We ran r²SCAN molecular dynamics on the recoil ejection of AlF from the surface of initially bare α-Al2O3(0001), then modified (O replaced by 2 F: 7.3 per nm²) (kick along the outward normal to the group AlF as a whole with ligands that it shared with its neighbours, which has 2 Al-O, 3 Al-F and 1 F-Al bonds to the surface and whose Al lies 1.30 Å below the highest atom, 1.37 nm² cell at 0 K, one trajectory after a recoil of 8.921 eV, the departing fragment being the kicked atoms with any ligands that hung on them, less any that have broken away) (remark: may be off, as the trajectory didn't conserve energy well) and found that its magnetic moment within the departing fragment's atomic spheres (at 119.73 fs) is 0.00 μB and its magnetic moment within the departing fragment's atomic spheres (at 210.29 fs) is 0.00 μB.
When the recoil ejection of Hf from the surface of bare amorphous HfO$_{2}$ plus 2.5 HCl/nm² (kick along the outward normal to the Hf atom, which has 5 Hf-O and 2 Hf-Cl bonds to the surface and lies 1.56 Å below the highest atom, 1.19 nm² cell at 0 K, one trajectory after a recoil of 19.06 eV, the departing fragment being the kicked atoms with any ligands that hung on them, less any that have broken away) is calculated with r²SCAN molecular dynamics (remark: may be off, as the trajectory didn't conserve energy well; a learned potential made the glass), the magnetic moment within the departing fragment's atomic spheres (at 11.8 fs) is 0.00 μB, the magnetic moment within the departing fragment's atomic spheres (at 23.8 fs) is 0.00 μB, the magnetic moment within the departing fragment's atomic spheres (at 37.3 fs) is 0.00 μB, the magnetic moment within the departing fragment's atomic spheres (at 52.3 fs) is 0.00 μB, the magnetic moment within the departing fragment's atomic spheres (at 70.3 fs) is 0.00 μB and the magnetic moment within the departing fragment's atomic spheres (at 95.8 fs) is 0.00 μB.
When the recoil ejection of SiBr from the surface of Si(100)-(2×1), with one H on each dimer atom, then modified (H replaced by Br: 1.7 per nm²) (kick along the outward normal to the group SiBr as a whole, which has 3 Si-Si bonds to the surface and whose Si lies 2.08 Å below the highest atom, 1.18 nm² cell at 0 K, one trajectory after a recoil of 19.06 eV, the departing fragment being the kicked atoms with any ligands that hung on them, less any that have broken away) is calculated with r²SCAN molecular dynamics, the magnetic moment within the departing fragment's atomic spheres (at 72.09 fs) is 0.00 μB, the magnetic moment within the departing fragment's atomic spheres (at 85.89 fs) is 0.00 μB and the magnetic moment within the departing fragment's atomic spheres (at 98.18 fs) is 0.02 μB.
When the recoil ejection of GeO from the surface of O/Ge(100) at a coverage of 18.8 nm⁻² (substrate initially bare with p(2×2) buckled dimers) (kick along the outward normal to the group GeO as a whole with ligands that it shared with its neighbours, which has 3 Ge-O and 1 O-Ge bonds to the surface and whose Ge lies 1.11 Å below the highest atom, 1.28 nm² cell at 0 K, one trajectory after a recoil of 18.21 eV, the departing fragment being the kicked atoms with any ligands that hung on them, less any that have broken away) is calculated with r²SCAN molecular dynamics, the magnetic moment within the departing fragment's atomic spheres (at 8.5 fs) is 0.00 μB, the magnetic moment within the departing fragment's atomic spheres (at 17.42 fs) is 0.00 μB, the magnetic moment within the departing fragment's atomic spheres (at 27.17 fs) is 0.00 μB, the magnetic moment within the departing fragment's atomic spheres (at 38.78 fs) is 0.00 μB, the magnetic moment within the departing fragment's atomic spheres (at 52.98 fs) is 0.00 μB and the magnetic moment within the departing fragment's atomic spheres (at 73.33 fs) is 0.14 μB.